## Ti5Al2Sn in I4/mmm
r²SCAN results
shear modulus: 70 GPa
Young's modulus: 175 GPa

## WTi7N8 in No. 225
r²SCAN results
shear modulus: 190 GPa
Young's modulus: 473 GPa

## InSbSe in No. 62
r2SCAN+rVV10 results
shear modulus: 14 GPa
Young's modulus: 35 GPa

## kalininite (zinc thiochromite)
r²SCAN results
shear modulus: 47 GPa
Young's modulus: 121 GPa